DFT results

Calculations on SnPb4Se3Te2 (space group R3m, no. 160) with DFT-LDA yield a calculated VBM–CBM gap of 0.3 eV.
With PBE0-1/3, we obtain for AgMg2F5 (space group Cmcm, no. 63) a calculated lowest direct bandgap of 6.053 eV, an arithmetic mean of the Voigt and Reuss shear moduli of 30.77 GPa, a Young's modulus (Voigt–Reuss–Hill average) of 81.08 GPa, a ν_VRH of 0.318, a longitudinal sound speed in the polycrystalline material of 5.258 km/s and a vt (polycrystal) of 2.718 km/s.